With r2SCAN, we obtain for neutral antisite aluminum on the copper sublattice (13-fold site) in IrAgCu2Al4 [P3m1, no. 156] (simulation box of 32 atoms) a DOS within ~0.4 eV of EF of 0.226 states/eV per atom.
Calculations on an aluminum atom occupying a gallium lattice site in Hf2FeIr2CoGa2 [P-4m2, no. 115] (12.5% Al substitution) with r2SCAN yield a DOS within ~0.4 eV of EF of 0.222 states/eV per atom, a DOS spin polarization near EF of 24.81 %, a net μ_spin per cell of 3.969 μB and a highest spin moment of any atom of 1.355 μB.
Calculations on a ruthenium atom occupying an aluminum lattice site (site 1 of 3) in TiAl2 [Cmmm, no. 65] (6.25% Ru substitution) with PBEsol yield a DOS within ~0.4 eV of EF of 0.574 states/eV per atom.
Calculations on MnCo2Ge [I4/mmm, no. 139] with r2SCAN yield a DOS within ~0.4 eV of EF of 0.373 states/eV per atom, a DOS spin polarization near EF of 59.03 %, a Hill shear modulus of 107.6 GPa, a Hill-averaged Young's modulus of 276.0 GPa, a C11 of 378.9 GPa and a C12 of 90.17 GPa.
Calculations on Sn2Pt3S3Se7 [P3m1, no. 156] with OFR2 yield a DOS within ~0.4 eV of EF of 0.131 states/eV per atom.
With v2-sregTM, we obtain for Ge substituting for Au in NbAu2 [P6/mmm] (1 in 18) a DOS within ~0.4 eV of EF of 0.580 states/eV per atom.
With PBEsol, we obtain for a niobium atom occupying a tungsten lattice site in HfWTi2O8 [P-4m2, no. 115] (substituted fraction x = 1/4) a DOS within ~0.4 eV of EF of 0.308 states/eV per atom.
With HSE06, we obtain for a sodium atom occupying a strontium lattice site in SrPd2Ga5 [Immm, no. 71] (substituted fraction x = 1/4) a DOS within ~0.4 eV of EF of 0.275 states/eV per atom.
Calculations on Cs2Mo3As3 [P-6m2, no. 187] with vdW-DF yield a DOS within ~0.4 eV of EF of 0.562 states/eV per atom.
Calculations on a neutral aluminum-site vacancy in D019 TiAl3 (simulation box of 48 atoms) with PBEsol yield a DOS within ~0.4 eV of EF of 0.570 states/eV per atom.
Calculations on a neutral sulfur-site vacancy in Pb2CdSSe2 [I4mm, no. 107] (simulation box of 30 atoms) with PBEsol yield a DOS within ~0.4 eV of EF of 0.067 states/eV per atom.
With BLYP, we obtain for D019 Mn3Ga (remark: not the ground state) a DOS within ~0.4 eV of EF of 1.214 states/eV per atom, a DOS spin polarization near EF of -4.52 % and a highest spin moment of any atom of 2.912 μB. Experiment gives it an ordered moment of 2.4 μB (D0_19, for Mn).
Calculations on a neutral titanium-site vacancy (next to 6 Ge) in Ti3SiGe2 [P63/mmc, no. 194] (simulation box of 36 atoms) with HSE06 yield a DOS within ~0.4 eV of EF of 0.299 states/eV per atom.
Calculations on VW2CN2 [P-6m2, no. 187] with BEEF-vdW yield a DOS within ~0.4 eV of EF of 0.380 states/eV per atom.
With PBEsol, we obtain for a germanium atom occupying a tin lattice site in NiAs-type PtSn (6.25% Ge substitution) a DOS within ~0.4 eV of EF of 0.359 states/eV per atom.
With r2SCAN+rVV10, we obtain for an iron atom occupying a copper lattice site (4-fold site) in SrCu7O12 [Im-3, no. 204] (substituted fraction x = 1/14) a DOS within ~0.4 eV of EF of 0.393 states/eV per atom, a DOS spin polarization near EF of -0.22 %, a net μ_spin per cell of 3.512 μB and a highest spin moment of any atom of 3.173 μB.
With r2SCAN+D3(BJ)-ATM, we obtain for SrAu2AgZn2 [P-3m1, no. 164] (remark: doubtful) a DOS within ~0.4 eV of EF of 0.386 states/eV per atom.
Calculations on a neutral antimony-site vacancy (4-fold site) in Sr2Ni4SnSb3 [P-4m2, no. 115] (simulation box of 30 atoms) with HSE06 yield a DOS within ~0.4 eV of EF of 0.461 states/eV per atom.
With HSE06, we obtain for Ta2NbWIr [Fmm2, no. 42] a DOS within ~0.4 eV of EF of 0.454 states/eV per atom and an excess enthalpy over a mechanical mixture of I4/mmm Ta2W2Ir and I4/mmm Ta2Nb2Ir of -34.72 meV per atom.
With PBEsol, we obtain for Mn8V3FeAl4 [Pm-3m] (remark: doubtful) a DOS within ~0.4 eV of EF of 0.790 states/eV per atom, a DOS spin polarization near EF of -50.70 %, a highest spin moment of any atom of 1.387 μB and an excess enthalpy over a mechanical mixture of Fm-3m Mn2FeAl and Fm-3m Mn2VAl of -13.75 meV per atom.
Calculations on a fluorine atom occupying a nitrogen lattice site in MgTi4InN2 [P-6m2, no. 187] (substituted fraction x = 1/8) with r2SCAN+SOC yield a DOS within ~0.4 eV of EF of 0.560 states/eV per atom.
Calculations on Mg2Hf2CuAgZn2 [P-4m2, no. 115] with optB86b-vdW (remark: doubtful) yield a DOS within ~0.4 eV of EF of 0.376 states/eV per atom.
Calculations on a neutral C vacancy in V2CGe [R3m] (28-atom cell) with r2SCAN yield a DOS within ~0.4 eV of EF of 0.600 states/eV per atom.
Calculations on B1 InAs with SOGGA yield a DOS within ~0.4 eV of EF of 0.553 states/eV per atom.